Simulation summary

GaMnAg2S4 (I-4)
functional: r2SCAN
magnetic moment: 0.5 μB per atom

Pt6Ca2Ge (C2/m)
functional: r2SCAN
mean Bader basin volume (Ca): 12.3 Å³
mean Bader basin volume (Pt): 20.8 Å³
mean Bader basin volume (Ge): 13.0 Å³

SnK3Br6 (R-3)
functional: r2SCAN+rVV10
electrons per atom (filled shells, K 3p): 6.0
band centre from the valence band top (filled shells, K 3p): -13.15 eV
electrons per atom (filled shells, Sn 5s): 1.6
band centre from the valence band top (filled shells, Sn 5s): -6.20 eV
electrons per atom (filled shells, Sn 5p): 1.7
electrons per atom (filled shells, Br 4p): 5.6

Heusler GaPd2Sc
functional: r2SCAN
shear modulus: 35.3 GPa
Young's modulus: 97.7 GPa
Poisson ratio: 0.39
density: 8.55 g/cm³
hydrostatic bulk modulus: 142 GPa
universal anisotropy index: 1.5

RhBa3C4 (C2/m)
functional: r2SCAN
unscreened plasma energy of free electrons: 2.42 eV
least unscreened plasma energy over polarisations: 1.89 eV
lowest plasmon: 0.91 eV
width of clear window above plasmon: 0.00 eV
sunlight absorbed by an opaque piece: 67 %
daylight through a 10 nm film: 40 %

Zn2Au3Sr (Cmcm)
functional: r2SCAN
reflectance (450 nm): 61 %
reflectance (550 nm): 70 %
reflectance (633 nm): 68 %
reflectance (650 nm): 67 %

C17H13N3O2S (P-1)
functional: r2SCAN+rVV10 shifted to the HSE06 gap
refractive index at 589 nm (at 24° from a): 1.66
refractive index at 589 nm (nearly perpendicular to the ac plane): 1.95
refractive index at 589 nm (at 21° from c): 2.10

TiPd2Pt9 (P4/mmm)
functional: r2SCAN
volume: 15 Å³ per atom

ZrPd6Pt2 (C2/m)
functional: r2SCAN
nearest neighbours (Pd–Pd): 2.76 Å
nearest neighbours (Pd–Pt): 2.76 Å
nearest neighbours (Zr–Pd): 2.76 Å

C6H11NO4 (C2)
functional: r2SCAN+rVV10
electrons per atom (filled shells, N 2p): 3.9
band centre from the valence band top (filled shells, N 2p): -6.69 eV

ScCuTlS3 (P2_1/m)
functional: r2SCAN
volume: 23 Å³ per atom

ZnLaSb (P3m1)
functional: r2SCAN+rVV10
quadrupole coupling size (Zn): 4.55 MHz
highest NQR line (Zn): 1.37 MHz
field gradient Vzz (Sb): -7.72 ×10²¹ V/m²
field gradient's asymmetry (Sb): 0.00
quadrupole coupling size (Sb): 101 MHz
highest NQR line (Sb): 30.4 MHz

Al(SH)Se (Cm)
functional: r2SCAN+rVV10
energy above hull: 31 meV/atom
cohesive energy: 3.68 eV/atom
density: 2.85 g/cm³

MnNiTe2 (P2_1/c)
functional: r2SCAN+rVV10
mean Bader basin volume (Ni): 12.9 Å³
mean Bader basin volume (Mn): 12.1 Å³
mean Bader basin volume (Te): 32.6 Å³

Sn2Al2PdIrY3 (Amm2)
functional: r2SCAN
mean Bader basin volume (Y): 16.2 Å³
mean Bader basin volume (Ir): 33.7 Å³
mean Bader basin volume (Pd): 23.6 Å³
mean Bader basin volume (Al): 11.0 Å³
mean Bader basin volume (Sn): 33.9 Å³

Nb2O5 (niobia) (P2_12_12_1)
functional: r2SCAN
energy above hull: 66 meV/atom
cohesive energy: 6.69 eV/atom
density: 4.31 g/cm³
lab value: Nb2O5 (phase not stated): cohesive energy = 6.79 eV per atom, density = 4.55 g/cm³